- aqueous [La(C6H5O2)(H2O)8]²⁺, tricapped trigonal prismatic, singlet, ligand bound by 1 phenolic O, protonated at phenolic O; ligand, in any protonation state: catecholate: B3LYP-D4/C-PCM with no outer waters bond distance between La and the ligand's phenolic O 2.422 Å, shortest lanthanum–water bond length 2.649 Å, largest La–Ow bond distance 2.879 Å
- glassy ZrF4, reaction Zr* + 4 F* + 4 Hacac(g) → Zr vacancy + Zr(acac)4(g) + 4 HF(g) at a top Zr atom (originally bonded to 6 F), simulation cell with a 1.39 nm² cross-section parallel to the surface: rev-vdW-DF2//r²SCAN+rVV10 (remark: r2SCAN+rVV10 missed its lab check on which materials etch; one site of one small amorphous model) net reaction energy per atom removed 2.83 eV
- an extra Ni atom in phosphosilicate glass with one P to eight Si, charge 0, mean over cells' lowest sites: PBEsol on r²SCAN geometries (remark: not checked against measurements; the glass is a bond-switching model; this method may prefer other sites) dissolution energy relative to bulk Ni 2.62 eV, E_sol vs. isolated Ni atom -2.84 eV
- O vacancy near the monoclinic-HfO2(001)/amorphous-SiO2 interface, 6.0 Å into the amorphous SiO2 from interface 1, total charge 0, reaction: Si-Si + HF → Si-F + H-Si: r2SCAN (remark: one path at one site in one model; not checked against measurements) initial-state energy on the reaction path, measured from the bare neutral site and isolated HF -0.29 eV, ΔETS vs. neutral site + HF(g) 1.44 eV, EFS relative to neutral site + HF(g) -1.41 eV